CoNi4 (I4/m) / r2SCAN meta-GGA / maximum magnetic moment on an individual atom: 2.01 Bohr magnetons / μ_0M: 1.05 T / Fermi-level spin polarization magnitude: 77 % / energy advantage of parallel spin alignment over the best alternative arrangement: 82 meV per magnetic atom; vs lab value: Ni0.8Co0.2 (alloy, fcc, Fm-3m): saturation magnetisation 0.91 T
ordered Sr0.25Ca0.75Se (P-3m1) / r²SCAN+rVV10 / volume per atom: 27 Å3/atom
defect chalcopyrite HgGa2S4 (I-4) / NEVPT2 / Co²⁺ ⁴A_2 → ⁴T_1(F) transition energy: 0.82 eV / Co²⁺ ⁴A_2 → ⁴T_1(P) transition energy: 2.38 eV
Be2BPN4 (I-42m) / r2SCAN meta-GGA / crystal density: 3.35 g/cm^3 / formation energy with respect to competing phases: 81 meV/atom / cohesive energy per atom: 5.67 eV per atom
Cr3Nb9S16 (P-6) / r2SCAN meta-GGA / maximum magnetic moment on an individual atom: 2.50 Bohr magnetons / μ_0M: 0.00 T / Fermi-level spin polarization magnitude: 0.00 % / energy advantage of parallel spin alignment over the best alternative arrangement: -26 meV per magnetic atom
ZnAlPS (Pmn21) / HSE06 hybrid DFT / computed direct band gap: 3.35 eV
La2Pd2O7 (110) surface (Fd-3m) / r2SCAN meta-GGA (remark: may be polar) / γ_surf: 1.3 J m⁻²
GeO2 (germania) (R-3) / r2SCAN meta-GGA / bulk modulus K: 13 GPa; vs lab value: GeO2 (rutile, P42/mnm): bulk modulus 257.6 GPa (ultrasonics)
ZrIr (001) surface (Pmma) / r2SCAN meta-GGA / workfunction: 4.3 eV
Ag2InBSe4 (I-4) / G0W0@r²SCAN (with r²SCAN's spin-orbit coupling added) / computed smallest direct gap from G0W0 with spin-orbit coupling: 1.61 eV / computed difference between the direct and fundamental band gaps (G0W0+SOC): 0.06 eV
Sc3Ni2Si3 (010) surface (Cmcm), non-spin-polarized / r2SCAN meta-GGA / γ_surf: 1.3 J m⁻²
CaAcMgPI4 (P3m1) / r2SCAN meta-GGA / net magnetic moment μ: 0.0 μB per atom
orthorhombic perovskite barium zirconium sulfide / r2SCAN meta-GGA / optical dielectric constant calculated with r2SCAN: 8.29
TlLa15O24 (R-3) / r2SCAN meta-GGA / E_form: -3.5 eV per atom
Mg30Zn8ZrO40 (P3) / r2SCAN meta-GGA / E_form: -2.6 eV per atom
Ag2TeO3 (silver tellurite) (P2_1/c) / HSEsol / net magnetic moment μ: 0.0 μB per atom
LuSc2WRu4 (Fd-3m) / r2SCAN meta-GGA / computed bandgap: 0.0 eV
Ti3Mo2Tc2 (02-21) surface (R-3m) / r2SCAN meta-GGA / workfunction: 3.6 eV
ordered Ba0.8Ca0.2O (R-3m) / HSE06 hybrid DFT / computed direct band gap: 4.02 eV
Fe4SiAs2 (I4/mcm) / r2SCAN meta-GGA / maximum magnetic moment on an individual atom: 2.39 Bohr magnetons / μ_0M: 1.11 T / Fermi-level spin polarization magnitude: 53 % / energy advantage of parallel spin alignment over the best alternative arrangement: 21.3 meV per magnetic atom
Ge4Se (Cmcm) / r²SCAN+rVV10 / E_form: -0.1 eV per atom
Ag2SiO3 (silver metasilicate) (Cmc2_1) / HSE06+D3 / E_form: -1.4 eV per atom
Mg3Se2S (P-3m1), substitutional Li impurity at the Mg site (Li_Mg) / the study of a defect in DD-RSH-CAM (in r²SCAN+rVV10's lattice) / E_C − E_D (DD-RSH-CAM): 2.77 eV / acceptor charge transition level (CTL) of the defect above E_V in DD-RSH-CAM: 0.51 eV / distance of the deepest charge transition level from the closer band edge, calculated with DD-RSH-CAM: 0.51 eV
Ba18Y11IrMo6O54 (P-1) / r2SCAN meta-GGA / E_form: -3.1 eV per atom
Ac3Ru4Ge13 (Pm-3n), (110) surface / r2SCAN meta-GGA / γ_surf: 0.9 J m⁻²
HfV(PO4)3 (R-3) / HSE06 hybrid DFT / computed bandgap: 2.9 eV
marshite (copper iodide), substitutional Te impurity at the I site (Te_I) / the study of a defect (r²SCAN, against HSE06's band edges) / E_f(defect) at E_F = (E_V + E_C)/2 for the most favorable chemical potentials: 0.01 eV
Cs2Cd3TeS3 (Pna2_1), substitutional Li impurity at the Cd site (Li_Cd) / the study of a defect (r²SCAN+rVV10, against HSE06's band edges) / E_f(defect) at E_F = (E_V + E_C)/2 for the most favorable chemical potentials: 0.43 eV
BaSc6Ir6Al2Sb2 (P-4m2) / r2SCAN meta-GGA / surface energy γ of the lowest-energy face in its most stable termination: 0.42 J m⁻²
La2Te2S (Cmc2_1) / r²SCANh / computed direct band gap: 2.07 eV / crystal density: 5.57 g/cm^3 / formation energy with respect to competing phases: 35 meV/atom
Mg2Ta5C6 (R-3m) / r2SCAN meta-GGA / crystal density: 10.83 g/cm^3 / formation energy with respect to competing phases: 45 meV/atom / cohesive energy per atom: 7.32 eV per atom / DOS at E_F: 0.21 per eV per atom
CdZn4Se5 (I-4) / r²SCAN+rVV10 / E_form: -0.8 eV per atom